{"formula": "SiO2 on Si(111)", "case": "Si atom (bonded to 1 H at 1.50 Å and 4 O at 1.65 to 1.78 Å; bonded to the added H; 5.1 Å into the amorphous SiO2 from the other interface) at interstitial H (charge -1; 6.0 Å into the amorphous SiO2 from the interface) in a stack", "xc": "r²SCAN ΔSCF on HSE06 geometries", "remark": "atoms' shifts narrowly missed their lab check; one small model of the interface; the frozen core made Si's shifts 12% too large in test molecules; includes this model's interface dipole", "core-level Si 2p binding-energy shift (relative to the mean line inside the Si without the defect) [eV]": 1.94}
{"formula": "SiO2 on the {0001} faces of 4H-SiC", "case": "Si atom (bonded to 4 C at 1.73 to 1.95 Å; 2.8 Å from the defect's centre; 3.7 Å into the 4H-SiC from the interface at the Si face (0001) of 4H-SiC) at a Si vacancy (charge +2; 5.8 Å into the 4H-SiC from the interface at the Si face (0001) of 4H-SiC) in a stack", "xc": "PBEsol ΔSCF on HSE06 geometries", "remark": "atoms' shifts narrowly missed their lab check; one small model of the interface; atoms move off their sites; the frozen core made Si's shifts 12% too large in test molecules", "core-level Si 2p binding-energy shift (relative to the same atom without the defect) [eV]": 1.07, "initial-state part of the Si 2p shift (relative to the same atom without the defect) [eV]": 1.24, "final-state (screening) part of the Si 2p shift (relative to the same atom without the defect) [eV]": -0.17}
{"formula": "zircon-type ZrSiO4", "case": "oxygen vacancy neighboring the hydrogen interstitial (V_{O}–H_{i}), charge -1, atom: Si with 3 O at 1.68 to 1.70 Å, 1.4 Å from the defect", "xc": "r²SCAN ΔSCF", "remark": "such values missed their lab check; the frozen core may make Si's shifts 10 to 20% too large", "core-level Si 2p binding-energy shift (relative to the perfect crystal) [eV]": -1.75, "initial-state part of the Si 2p shift (relative to the perfect crystal) [eV]": -0.93, "final-state (screening) part of the Si 2p shift (relative to the perfect crystal) [eV]": -0.82}
{"formula": "SiO2/Si0.75Ge0.25(110) stack with the Si0.75Ge0.25 coherently strained to silicon", "case": "Si atom (bonded to 1 H at 1.51 Å, 1 O at 1.72 Å and 3 Si at 2.36 to 2.45 Å; bonded to the added H; 0.4 Å into the Si0.75Ge0.25 from the interface) at interstitial H (charge -1; 0.1 Å into the Si0.75Ge0.25 from the interface) in a stack", "xc": "PBEsol ΔSCF on HSE06 geometries", "remark": "atoms' shifts narrowly missed their lab check; one small model of the interface; the frozen core made Si's shifts 12% too large in test molecules", "core-level Si 2p binding-energy shift (relative to the mean line inside the Si0.75Ge0.25 without the defect) [eV]": -0.08, "initial-state part of the Si 2p shift (relative to the mean line inside the Si0.75Ge0.25 without the defect) [eV]": -0.48, "final-state (screening) part of the Si 2p shift (relative to the mean line inside the Si0.75Ge0.25 without the defect) [eV]": 0.40}